Calculated properties

* Fe2NiRh (space group I4/mmm): r2SCAN meta-GGA electrons per atom (filled shells, Fe 3d) 6.5, band centre from the Fermi level (filled shells, Fe 3d) -3.50 eV, electrons per atom (filled shells, Ni 3d) 8.8, band centre from the Fermi level (filled shells, Ni 3d) -2.33 eV, electrons per atom (filled shells, Rh 4d) 8.5, band centre from the Fermi level (filled shells, Rh 4d) -3.10 eV
* tetragonal CaCuAgSn₂ (space group I4̄m2): r2SCAN meta-GGA electrons per atom (filled shells, Cu 3d) 9.8, band centre from the Fermi level (filled shells, Cu 3d) -2.89 eV, electrons per atom (filled shells, Ag 4d) 9.8, band centre from the Fermi level (filled shells, Ag 4d) -5.34 eV, electrons per atom (filled shells, Sn 5s) 1.6, band centre from the Fermi level (filled shells, Sn 5s) -7.60 eV
* monoclinic Ru₄H₃BC₁₂O₁₂ (space group Cm): r²SCAN+rVV10 electrons per atom (filled shells, Ru 4d) 7.1, band centre from the valence band top (filled shells, Ru 4d) -2.66 eV, electrons per atom (filled shells, H 1s) 1.0, band centre from the valence band top (filled shells, H 1s) -4.26 eV, electrons per atom (filled shells, B 2p) 2.6, band centre from the valence band top (filled shells, B 2p) -3.43 eV
* tetragonal YNiRhGa₂ (space group I4̄m2): r2SCAN meta-GGA electrons per atom (filled shells, Ga 4s) 1.1, band centre from the Fermi level (filled shells, Ga 4s) -7.11 eV, electrons per atom (filled shells, Ga 4p) 2.4, band centre from the Fermi level (filled shells, Ga 4p) -2.98 eV
* tetragonal Ba₂H₂Po (space group I4/mmm): r²SCAN+rVV10 electrons per atom (filled shells, Ba 5p) 6.0, band centre from the valence band top (filled shells, Ba 5p) -12.62 eV, electrons per atom (filled shells, H 1s) 1.6, band centre from the valence band top (filled shells, H 1s) -1.96 eV, electrons per atom (filled shells, Po 6p) 5.4, band centre from the valence band top (filled shells, Po 6p) -0.96 eV
* monoclinic Ba₃CeTh₂As₆ (space group C2/m): r²SCAN+rVV10 electrons per atom (filled shells, Ba 5p) 6.0, band centre from the valence band top (filled shells, Ba 5p) -12.73 eV, electrons per atom (filled shells, Ce 5d) 2.2, electrons per atom (filled shells, Ce 4f) 1.0, band centre from the valence band top (filled shells, Ce 4f) -0.49 eV, electrons per atom (filled shells, Th 6d) 2.4
* BeSiSb2 (space group I-42d): r²SCAN+rVV10 electrons per atom (filled shells, Si 3p) 2.7, electrons per atom (filled shells, Sb 5s) 1.4, band centre from the valence band top (filled shells, Sb 5s) -9.88 eV, electrons per atom (filled shells, Sb 5p) 3.3, band centre from the valence band top (filled shells, Sb 5p) -3.29 eV
* monoclinic Ca₄BiAsBr₂ (space group P2/m): r²SCAN+rVV10 electrons per atom (filled shells, As 4p) 5.0, band centre from the valence band top (filled shells, As 4p) -1.60 eV, electrons per atom (filled shells, Br 4p) 5.7, band centre from the valence band top (filled shells, Br 4p) -5.15 eV
* tetragonal ScHf₄Co₅ (space group P4/mmm): r2SCAN meta-GGA electrons per atom (filled shells, Sc 3d) 1.9, band centre from the Fermi level (filled shells, Sc 3d) -1.87 eV, electrons per atom (filled shells, Hf 5d) 3.2, band centre from the Fermi level (filled shells, Hf 5d) -2.60 eV, electrons per atom (filled shells, Co 3d) 7.8, band centre from the Fermi level (filled shells, Co 3d) -2.34 eV
* tetragonal V₄Mo₃Fe (space group P4/mmm): r2SCAN meta-GGA electrons per atom (filled shells, V 3d) 3.9, band centre from the Fermi level (filled shells, V 3d) -1.83 eV, electrons per atom (filled shells, Mo 4d) 5.4, band centre from the Fermi level (filled shells, Mo 4d) -2.28 eV, electrons per atom (filled shells, Fe 3d) 6.7, band centre from the Fermi level (filled shells, Fe 3d) -2.82 eV
* hexagonal SrNb₁₀SiO₁₉ (space group P6₃): r2SCAN meta-GGA electrons per atom (filled shells, Nb 4d) 3.1, band centre from the valence band top (filled shells, Nb 4d) -3.75 eV, electrons per atom (filled shells, Si 3p) 0.8, band centre from the valence band top (filled shells, Si 3p) -7.66 eV, electrons per atom (filled shells, O 2p) 4.9, band centre from the valence band top (filled shells, O 2p) -5.33 eV
* NiAlF5 (space group Immm): r²SCAN+U electrons per atom (filled shells, Ni 3d) 8.1, band centre from the valence band top (filled shells, Ni 3d) -1.77 eV, electrons per atom (filled shells, Al 3p) 0.5, band centre from the valence band top (filled shells, Al 3p) -4.44 eV, electrons per atom (filled shells, F 2p) 5.7, band centre from the valence band top (filled shells, F 2p) -2.92 eV
* CsLiGa2H8 (space group R-3): r2SCAN meta-GGA electrons per atom (filled shells, Cs 5p) 5.9, band centre from the valence band top (filled shells, Cs 5p) -6.46 eV, electrons per atom (filled shells, Ga 4s) 0.9, band centre from the valence band top (filled shells, Ga 4s) -5.19 eV, electrons per atom (filled shells, Ga 4p) 2.1, band centre from the valence band top (filled shells, Ga 4p) -0.79 eV
* cubic Co₅AuS₈ (space group F4̄3m): r2SCAN meta-GGA electrons per atom (filled shells, Au 5d) 9.4, band centre from the Fermi level (filled shells, Au 5d) -4.38 eV, electrons per atom (filled shells, Co 3d) 7.6, band centre from the Fermi level (filled shells, Co 3d) -1.98 eV, electrons per atom (filled shells, S 3p) 4.5, band centre from the Fermi level (filled shells, S 3p) -4.10 eV
* orthorhombic SrHAsO₄·H₂O (space group Pbca): r2SCAN meta-GGA electrons per atom (filled shells, O 2p) 5.0, band centre from the valence band top (filled shells, O 2p) -2.09 eV
* orthorhombic Sr₂Au₆GaSn (space group Pmmn): r2SCAN meta-GGA electrons per atom (filled shells, Sn 5s) 1.6, band centre from the Fermi level (filled shells, Sn 5s) -7.67 eV, electrons per atom (filled shells, Sn 5p) 3.3, band centre from the Fermi level (filled shells, Sn 5p) -3.01 eV
* MnZr2S4 (space group C2/m): r2SCAN meta-GGA electrons per atom (filled shells, Mn 3d) 5.4, band centre from the Fermi level (filled shells, Mn 3d) -3.62 eV, electrons per atom (filled shells, Zr 4d) 2.9, electrons per atom (filled shells, S 3p) 4.7, band centre from the Fermi level (filled shells, S 3p) -4.52 eV
* tetragonal Mg₆ZnCoO₈ (space group P4/mmm): r²SCAN+U electrons per atom (filled shells, Zn 3d) 9.9, band centre from the valence band top (filled shells, Zn 3d) -5.17 eV, electrons per atom (filled shells, Co 3d) 7.2, band centre from the valence band top (filled shells, Co 3d) -2.69 eV, electrons per atom (filled shells, O 2p) 5.5, band centre from the valence band top (filled shells, O 2p) -3.23 eV
* CaLaPtSi3 (space group Fmmm): r2SCAN meta-GGA electrons per atom (filled shells, La 5d) 2.2, band centre from the Fermi level (filled shells, La 5d) -2.59 eV, electrons per atom (filled shells, La 4f) 0.2, band centre from the Fermi level (filled shells, La 4f) -1.86 eV, electrons per atom (filled shells, Pt 5d) 9.1, band centre from the Fermi level (filled shells, Pt 5d) -3.69 eV
* tetragonal Ca₂IrPd₃As₄ (space group P4̄m2): r2SCAN meta-GGA electrons per atom (filled shells, Ir 5d) 8.1, band centre from the Fermi level (filled shells, Ir 5d) -2.94 eV, electrons per atom (filled shells, Pd 4d) 9.2, band centre from the Fermi level (filled shells, Pd 4d) -3.72 eV, electrons per atom (filled shells, As 4s) 1.7, band centre from the Fermi level (filled shells, As 4s) -11.63 eV
* NaSn2(PO4)3 (space group R-3c): r2SCAN meta-GGA electrons per atom (filled shells, O 2p) 5.1, band centre from the valence band top (filled shells, O 2p) -2.87 eV
* C4H32Ca3O26P2 (space group P-1): r²SCAN+rVV10 electrons per atom (filled shells, O 2p) 5.0, band centre from the valence band top (filled shells, O 2p) -3.28 eV
* monoclinic C₁₄H₁₂O₆S₃ (space group C2/c): r²SCAN+rVV10 electrons per atom (filled shells, S 3p) 3.0, band centre from the valence band top (filled shells, S 3p) -4.70 eV
* Nd3Ni6Ga2 (space group Im-3m): r2SCAN meta-GGA electrons per atom (filled shells, Nd 5d) 2.5, band centre from the Fermi level (filled shells, Nd 5d) -2.43 eV, electrons per atom (filled shells, Ni 3d) 8.9, band centre from the Fermi level (filled shells, Ni 3d) -1.96 eV, electrons per atom (filled shells, Ga 4s) 1.2, band centre from the Fermi level (filled shells, Ga 4s) -7.22 eV
* LiSb(BO3)2 (space group P21/c): r2SCAN meta-GGA electrons per atom (filled shells, Sb 5s) 0.7, band centre from the valence band top (filled shells, Sb 5s) -9.08 eV, electrons per atom (filled shells, Sb 5p) 1.1, band centre from the valence band top (filled shells, Sb 5p) -5.71 eV, electrons per atom (filled shells, B 2p) 1.0, band centre from the valence band top (filled shells, B 2p) -4.63 eV
* orthorhombic calcium zinc oxysulfide (CaZnOS) (space group Pca2₁): r2SCAN meta-GGA electrons per atom (filled shells, Zn 3d) 9.9, band centre from the valence band top (filled shells, Zn 3d) -4.97 eV, electrons per atom (filled shells, O 2p) 5.4, band centre from the valence band top (filled shells, O 2p) -2.69 eV, electrons per atom (filled shells, S 3p) 5.4, band centre from the valence band top (filled shells, S 3p) -1.54 eV
* BaPt2Ge (space group Pnma): r2SCAN meta-GGA electrons per atom (filled shells, Ba 5p) 6.0, band centre from the Fermi level (filled shells, Ba 5p) -13.53 eV, electrons per atom (filled shells, Pt 5d) 9.2, band centre from the Fermi level (filled shells, Pt 5d) -3.19 eV, electrons per atom (filled shells, Ge 4s) 1.5, band centre from the Fermi level (filled shells, Ge 4s) -9.26 eV
* CdInPuBr6 (space group P-31c): r²SCAN+U electrons per atom (filled shells, Pu 5f) 5.2, band centre from the valence band top (filled shells, Pu 5f) -0.85 eV, electrons per atom (filled shells, Br 4p) 5.4, band centre from the valence band top (filled shells, Br 4p) -2.28 eV
* hexagonal SrLaNi₈B₂ (space group P6/mmm): r2SCAN meta-GGA electrons per atom (filled shells, La 5d) 2.5, band centre from the Fermi level (filled shells, La 5d) -2.59 eV, electrons per atom (filled shells, La 4f) 0.3, band centre from the Fermi level (filled shells, La 4f) -1.64 eV, electrons per atom (filled shells, Ni 3d) 8.9, band centre from the Fermi level (filled shells, Ni 3d) -1.94 eV
* trigonal Na₂SnBr₆ (space group P3̄1m): r²SCAN+rVV10 electrons per atom (filled shells, Sn 5s) 1.2, band centre from the valence band top (filled shells, Sn 5s) -7.06 eV, electrons per atom (filled shells, Sn 5p) 1.9, electrons per atom (filled shells, Br 4p) 5.4, band centre from the valence band top (filled shells, Br 4p) -1.14 eV
* Ca3Bi2O7 (space group Cmc21): r2SCAN meta-GGA electrons per atom (filled shells, Bi 6s) 1.4, band centre from the Fermi level (filled shells, Bi 6s) -9.20 eV, electrons per atom (filled shells, Bi 6p) 1.3, band centre from the Fermi level (filled shells, Bi 6p) -5.02 eV, electrons per atom (filled shells, O 2p) 5.1, band centre from the Fermi level (filled shells, O 2p) -3.22 eV
* triclinic La₃IrPd (space group P1̄): r2SCAN meta-GGA electrons per atom (filled shells, La 5d) 2.1, band centre from the Fermi level (filled shells, La 5d) -1.99 eV, electrons per atom (filled shells, La 4f) 0.2, band centre from the Fermi level (filled shells, La 4f) -2.12 eV, electrons per atom (filled shells, Ir 5d) 7.9, band centre from the Fermi level (filled shells, Ir 5d) -2.73 eV